First-principles data

| formula | case | method | remark | result |
|---|---|---|---|---|
| P4mm PbZr0.5Ti0.5O3(001) ferroelectric capacitor with SrO-terminated SrMoO3(001) top and bottom electrodes in short circuit | 17 cation planes thick, ending in (Zr,Ti)O2, ordered alloy, cubic perovskite SrMoO3 strained to fit the film, abrupt single-domain model | r²SCAN+rVV10 | this method missed its lab check; carriers spilled into the film in r2SCAN+rVV10, so barriers and fields reflect a pinned band edge, not the interface; includes any change in the interface's bonding | electron barrier with polarization pointing away from the electrode minus that with it pointing toward the electrode 1.85 eV; thick-film-scaled ΔΦ_B for electrons (P away from electrode − P toward electrode) 2.33 eV; effective screening length λ 0.122 Å |
| a shorted capacitor of wurtzite Al0.67Sc0.33N (0001) between Rh(110) electrodes | 8 cation planes thick, ordered alloy with zigzag chains of the rarer cation, fcc Rh strained to fit the film, abrupt single-domain model | TASK on r²SCAN+rVV10 geometries | the same calculation in r2SCAN+rVV10 missed its lab check; the electrode is strained by up to 5.0%; includes any change in the interface's bonding | electron barrier with polarization pointing away from the electrode minus that with it pointing toward the electrode 1.02 eV |
| (001)-oriented polar orthorhombic ZrO2 (space group Pca2_1) between short-circuited (110)-oriented tungsten electrodes | 6-cation-layer film, bcc-W strained to the film lattice, abrupt monodomain model, polarization referenced to the cubic fluorite phase | PBEsol with a finer k-mesh on r²SCAN+rVV10 geometries | the same calculation in r2SCAN+rVV10 missed its lab check; the film is so thin that its interfaces distort its middle; includes any change in the interface's bonding | electron barrier with polarization pointing away from the electrode minus that with it pointing toward the electrode -0.16 eV |
| shorted metal-ferroelectric-metal structure of Pca2_1 Hf0.5Zr0.5O2(001) with Ta-terminated TaN(111) as top and bottom electrodes | cation-ordered monodomain film of 6 cation layers, rocksalt TaN electrodes strained to the film lattice, sharp interfaces, P relative to cubic fluorite | TASK on r²SCAN+rVV10 geometries | the same calculation in r2SCAN+rVV10 missed its lab check; the film is so thin that its interfaces distort its middle; an electrode reconstructed; includes any change in the interface's bonding | electron barrier with polarization pointing away from the electrode minus that with it pointing toward the electrode -0.68 eV |
| Al(111)/w-ZnO(0001)/Al(111) capacitor in short circuit | 8 cation planes thick, fcc Al strained to fit the film, single domain | PBEsol with a finer k-mesh on r²SCAN+rVV10 geometries | the same calculation in r2SCAN+rVV10 missed its lab check; an electrode reconstructed; an interface reacted; sensitive to the k-mesh; carriers spilled into the film in r2SCAN+rVV10, so barriers and fields reflect a pinned band edge, not the interface; includes any change in the interface's bonding | electron barrier with polarization pointing away from the electrode minus that with it pointing toward the electrode -0.08 eV |
| V(001)/w-Al0.67Sc0.33N(0001)/V(001) capacitor in short circuit | 8 cation planes thick, ordered alloy with zigzag chains of the rarer cation, bcc V strained to fit the film, single domain | spin-polarized r²SCAN+rVV10 on geometries relaxed without spin | the same calculation in r2SCAN+rVV10 missed its lab check; the electrode is strained by up to 5.4%; an interface reacted; a band edge is near the Fermi level in r2SCAN+rVV10, so carriers may spill into the film; includes any change in the interface's bonding | electron barrier with polarization pointing away from the electrode minus that with it pointing toward the electrode 0.82 eV |
| (001)-oriented polar orthorhombic Hf0.5Zr0.5O2 (space group Pca2_1) between short-circuited (110)-oriented tungsten electrodes | 8 cation planes thick, ordered alloy, bcc W strained to fit the film, abrupt single-domain model, polarization counted from cubic fluorite, with 1/2 O removed for each outermost cation at its top interface, at the bottom electrode | PBEsol on r²SCAN+rVV10 geometries | the same calculation in r2SCAN+rVV10 missed its lab check; includes any change in the interface's bonding | electron barrier with polarization pointing away from the electrode minus that with it pointing toward the electrode -0.34 eV |
| (111)-oriented polar orthorhombic Hf0.5Zr0.5O2 (space group Pca2_1) between short-circuited (0001)-oriented ruthenium electrodes | 6 cation planes thick, ordered alloy, hcp Ru strained to fit the film, abrupt single-domain model, polarization counted from cubic fluorite, with W in place of all the outermost cations and 1 O added for each outermost cation at its top interface, at the top electrode | r²SCAN+rVV10 | this method missed its lab check; includes any change in the interface's bonding | electron barrier with polarization pointing away from the electrode minus that with it pointing toward the electrode 0.39 eV; thick-film-scaled ΔΦ_B for electrons (P away from electrode − P toward electrode) 0.41 eV; effective screening length λ 0.057 Å |
| shorted metal-ferroelectric-metal structure of Pca2_1 Hf0.5Zr0.5O2(001) with Ti-terminated TiN(111) as top and bottom electrodes | 8 cation planes thick, ordered alloy, at -2% biaxial strain, rock-salt TiN strained to fit the film, abrupt single-domain model, polarization counted from cubic fluorite | LDA on r²SCAN+rVV10 geometries | the same calculation in r2SCAN+rVV10 missed its lab check; includes any change in the interface's bonding | electron barrier with polarization pointing away from the electrode minus that with it pointing toward the electrode 0.32 eV |
| Au(111)/w-ZnO(0001)/Au(111) capacitor in short circuit | 8 cation layers thick, fcc Au strained to match the film, abrupt interfaces, single domain | LDA on r²SCAN+rVV10 geometries | the same calculation in r2SCAN+rVV10 missed its lab check; an electrode reconstructed; carriers spilled into the film in r2SCAN+rVV10, so barriers and fields reflect a pinned band edge, not the interface; includes any change in the interface's bonding | electron barrier with polarization pointing away from the electrode minus that with it pointing toward the electrode 0.46 eV |
| a shorted capacitor of polar (Pca21) Hf0.5Zr0.5O2 (001) between Mo(110) electrodes | 8 cation planes thick, ordered alloy, bcc Mo strained to fit the film, abrupt single-domain model, polarization counted from cubic fluorite, with 1/6 O added for each outermost cation at its top interface, at the top electrode | PBEsol with a finer k-mesh on r²SCAN+rVV10 geometries | the same calculation in r2SCAN+rVV10 missed its lab check; includes any change in the interface's bonding | electron barrier with polarization pointing away from the electrode minus that with it pointing toward the electrode -0.08 eV |
| a shorted capacitor of polar (Pca21) ZrO2 (001) between IrAl(110) electrodes | 8 cation planes thick, CsCl-type IrAl strained to fit the film, abrupt single-domain model, polarization counted from cubic fluorite | LDA on r²SCAN+rVV10 geometries | the same calculation in r2SCAN+rVV10 missed its lab check; sensitive to the k-mesh; includes any change in the interface's bonding | electron barrier with polarization pointing away from the electrode minus that with it pointing toward the electrode -0.11 eV |